Simulation summary

O2 adsorbed on bare TiC(100), coverage 0.82 per nm², intact
functional: RPBE
remark: at best metastable, as a reacted form is lower in r2SCAN+rVV10
shortest O(adsorbate)-Ti(surface) bond length: 1.98 Å